| Crystal | Space group | System | Functional | Remark | Result |
|---|---|---|---|---|---|
| CuGeS7Y3 | P63 | - | DFT-r2SCAN | - | vibrational frequency with the highest IR intensity 247 cm^-1; I_IR of the strongest band 2156 km/mol; total infrared intensity 5092 km/mol; highest polar longitudinal optical phonon frequency 436 cm^-1 |
| InN3O9 | Cc | - | DFT-r2SCAN | without LO-TO splitting | maximum zone-center phonon frequency (no LO-TO splitting) 1538 cm^-1 |
| rock-salt SrSe | Fm-3m | holes | HSE06 with spin–orbit coupling | - | Seebeck coefficient S at T = 300 K and doping concentration 1e+18 cm⁻³ 495 μV/K; Seebeck coefficient S at T = 300 K and doping concentration 1e+19 cm⁻³ 300 μV/K; Seebeck coefficient S at T = 300 K and doping concentration 1e+20 cm⁻³ 126 μV/K; Seebeck coefficient S at T = 300 K and doping concentration 1e+21 cm⁻³ 37 μV/K |
| F6GeK2 | P-3m1 | - | DFT-r2SCAN | - | Froehlich coupling parameter of the electron polaron 5.44; binding energy of the electron polaron 215 meV; polaron-renormalized electron effective mass 3.3 m_0; average LO phonon energy 37 meV |
| triclinic As3Ca5FO12 apatite | - | holes | r²SCAN with spin–orbit coupling | The holes are so heavy that they may hop rather than move in bands, which the calculation assumes | Seebeck coefficient S at T = 600 K and doping concentration 1e+18 cm⁻³ 841 μV/K; Seebeck coefficient S at T = 600 K and doping concentration 1e+19 cm⁻³ 642 μV/K; Seebeck coefficient S at T = 600 K and doping concentration 1e+20 cm⁻³ 444 μV/K; Seebeck coefficient S at T = 600 K and doping concentration 1e+21 cm⁻³ 248 μV/K |
| HgRb6S4 | P63mc | - | r²SCAN+rVV10 and r²SCAN | signs depend on the cell's orientation | e15 coefficient 0.04 C/m²; e31 coefficient 0.15 C/m²; e33 coefficient -0.39 C/m² |
| ZnInGaTe2Se2 | P1 | - | HSE06 with spin–orbit coupling | - | Seebeck coefficient α (undoped, direction of maximum σ, T = 900 K) -421 μV/K; Seebeck coefficient α without doping (second most conductive axis, T = 900 K) -787 μV/K; Seebeck coeff. (intrinsic, 3rd most conductive direction, 900 K) -746 μV/K |
| MgO10V4 | Amm2 | - | r²SCAN+U | - | formation energy -2.45 eV/atom |
| CrFeO6Y2 | P21/c | - | r²SCAN+U | - | percent change in lattice parameter a per 1% change in volume 0.35; Δb/b (%) per 1% ΔV/V 0.27; relative change in cell parameter c (%) for a relative volume change of 1% 0.37 |
| HgMgO2 | C2/c | temperature: 300 K | DFT-r2SCAN | - | median mean free path of heat carriers 29 nm; median v_g of heat-carrying phonons 2.6 km/s; median relaxation time of heat-carrying phonons 14 ps |
| BiCa3O6 | R-3 | - | DFT-r2SCAN | may be too low, without LO-TO splitting | phonon cut-off frequency ν_max 595 cm^-1 |
| AlInMnS4 | I-4 | - | r²SCAN and HSE06 | - | max. thickness-shear k² 2.3 %; maximum effective transverse piezoelectric coefficient e_31,f 0.29 C/m²; maximum piezoelectric energy-harvesting figure of merit (FOM) 1.1 GPa |
| AsBaInO | Pmc21 | electrons | r²SCAN with spin–orbit coupling | The undoped crystal's own electrons and holes change the coefficient by 10 μV/K or more up to 10¹⁸ per cm³ at 900 K, and the second set's often at heavier doping and lower temperature too. Those values hang on the gap, and on giving electrons and holes the same relaxation time. r2SCAN usually makes a gap too narrow. HSE06 gives these bands a gap of 1.08 eV | peak τ-scaled power factor σS²/τ at 300 K 3.1 ×10¹⁰ W/(m K² s); peak τ-scaled power factor σS²/τ at 600 K 8.9 ×10¹⁰ W/(m K² s); peak τ-scaled power factor σS²/τ at 900 K 18 ×10¹⁰ W/(m K² s) |
| CoAuS2 | R-3m | electrons | r²SCAN with spin–orbit coupling | The undoped crystal's own electrons and holes change the coefficient by 10 μV/K or more up to 10¹⁹ per cm³ at 600 K and up to 10²⁰ at 900 K, and the second set's often at heavier doping and lower temperature too. Those values hang on the gap, and on giving electrons and holes the same relaxation time. r2SCAN usually makes a gap too narrow. HSE06 gives these bands a gap of 1.19 eV | peak τ-scaled power factor σS²/τ at 300 K 21 ×10¹⁰ W/(m K² s); peak τ-scaled power factor σS²/τ at 600 K 71 ×10¹⁰ W/(m K² s); peak τ-scaled power factor σS²/τ at 900 K 130 ×10¹⁰ W/(m K² s) |
| AlCTi2 MAX phase | - | - | DFT-r2SCAN | - | sum of the 0 K compliance matrix elements S11 and S12 2.82 1/TPa; compliance coefficient S13 (0 K) -0.60 1/TPa; compliance coefficient S33 (0 K) 3.74 1/TPa |
| Janus SSeSn | - | - | DFT-HSE06 | - | ε_inf 7.52; real part of the refractive index 2.74; optical birefringence 0.514; reflectivity below the band gap 0.217; electronic contribution to the polarizability 12.1 Å³ per formula unit |
| MgSe2Zn | P-4m2 | - | DFT-r2SCAN | - | binding energy E_b of the Frohlich hole polaron 46 meV; electron polaron binding energy (Fröhlich model) 19 meV |
| telluronevskite (Bi3Se2Te) | P-3m1 | - | r²SCAN+rVV10 | - | average on-site IFC (Bi) 82 N/m; average on-site IFC (Te) 76 N/m; average on-site IFC (Se) 64 N/m |
| Br9Cs5Nb2S4 | Immm | - | r²SCAN+rVV10 | - | average on-site IFC (Cs) 29 N/m; average on-site IFC (Nb) 322 N/m; average on-site IFC (S) 198 N/m; average on-site IFC (Br) 53 N/m |
| Ag2CdSiTeS3 | Cm | - | DFT-r2SCAN | - | rms displacement of Si along one axis at 0 K 5.0 pm; rms displacement of Si along one axis at 300 K 10.4 pm; rms displacement of S along one axis at 0 K 5.5 pm; rms displacement of S along one axis at 300 K 12.6 pm; rms displacement of Ag along one axis at 0 K 5.7 pm; rms displacement of Ag along one axis at 300 K 18.8 pm |
| Mo | - | temperature: 300 K | DFT-r2SCAN | - | frequency ω at which the normalized cumulative κ_L reaches 50% 138 cm^-1; frequency ω at which the normalized cumulative κ_L reaches 90% 208 cm^-1 |
| Al8CaCu4 | I4/mmm | - | DFT-r2SCAN | - | root-mean-square displacement of Ca along one axis at 298 K 0.076 Å; root-mean-square displacement of Cu along one axis at 298 K 0.084 Å; root-mean-square displacement of Al along one axis at 298 K 0.081 Å |
| NdTl | Pm-3m | - | DFT-r2SCAN | - | root-mean-square displacement of Nd along one axis at 0 K 0.041 Å; root-mean-square displacement of Tl along one axis at 0 K 0.041 Å |
| scheelite-type AsNdO4 | - | - | DFT-r2SCAN | without LO-TO splitting | maximum zone-center phonon frequency (no LO-TO splitting) 833 cm^-1 |